DFT-PBEsol gives the lanthanum titanium silicide LaTiSi₃ (P6₃/mmc) a lowest optical phonon at the zone centre (negative if imaginary) of 88.05 cm⁻¹, a resistivity from phonons at 300 K (in the basal plane) of 25.68 μΩ cm, a resistivity from phonons at 300 K (along c) of 27.01 μΩ cm, an electron-phonon coupling constant λ of 0.196 and an electrons' mean free path at 300 K of 13.23 nm.
rigid-ion Morse (force field) predicts that magnesium metastannate (P2₁/m) (-0.8% uniaxial strain along [010]) has a lowest optical phonon at the zone centre (negative if imaginary) of 95.58 cm⁻¹.